DFT results

1. IrSi (Pnma), C trapped at a vacancy of Si: PBEsol on rescaled r²SCAN geometries (remark: not checked against measurements) log₁₀(N_vac/N_host) for a trapped C fraction of 0.5 at T = 100 °C -28.5, log₁₀(N_vac/N_host) for a trapped C fraction of 0.5 at T = 400 °C -16.1, log₁₀(N_vac/N_host) for a trapped C fraction of 0.5 at T = 800 °C -10.4
2. [Ni(C2H4O7P2)(H2O)4]2- (solvent: water), octahedral, triplet, ligand bound by 2 phosphoryl O, protonated at alcohol O; ligand, in any protonation state: 1-hydroxyethane-1,1-diphosphonate: ωB97M-V/SMD//B3LYP-D4 with 12 explicit outer waters summed IAO partial charge of the outer waters -0.53 e
3. gaseous CFBr2I⁻, doublet, anion of: dibromofluoroiodomethane: ωB97X-D3(BJ) R_C–F 1.345 Å, C–Br distance (center to ligand) 1.967 Å, R_C–I 2.704 Å, Br-C-Br bond angle 109 °, bond angle ∠(Br–C–F) 107 °, bond angle ∠(Br–C–I) 113 °
4. Si dangling bond (backed by three C) with added SH near the interface of SiO2 on the polar faces of 4H-SiC, d = 0.8 Å into 4H-SiC, interface 1: SiO2/Si-face 4H-SiC(0001): TASK (remark: one site in one model; one charge is only metastable; a lower structure may be missing; the passivant also bonds to other atoms; the same calculation in HSE06 missed its lab check) thermodynamic transition level ε(+2/+1) relative to the 4H-SiC valence band maximum -0.86 eV, thermodynamic transition level ε(+1/0) relative to the 4H-SiC valence band maximum -0.36 eV